Computed values

DFT (r2SCAN) run on trigonal Mn3 Sb1 Ti2 in P3̄m1 finished: calculated VBM–CBM gap = 0.00 eV
DFT (r2SCAN) run on monoclinic As2 Cu1 (110) surface in P2₁/c finished: surface energy per unit area = 0.58 J m-2
DFT (r2SCAN) run on tetragonal Ag1 Ba2 O4 Sc1 (101) surface in P4/mmm finished: surface energy per unit area = 0.85 J m-2
r2SCAN+U run on monoclinic O7 V2 W1 in P2₁/c finished: calculated VBM–CBM gap = 0.61 eV
DFT (r2SCAN) run on orthorhombic Al3 N5 Ni1 Si1 in Pmna finished: formation energy = -1.22 eV/atom
DFT (r2SCAN) run on cubic Bi1 Ta7 in Pm3̄ finished: bulk modulus K = 193 GPa
r2SCANh run on monoclinic Ag1 Fe1 Mn1 O4 in P2/c finished: formation energy = -1.48 eV/atom
DFT (r2SCAN) run on RbBe(BF4)F2 in Pm finished: magnetization M = 0.00 μB per atom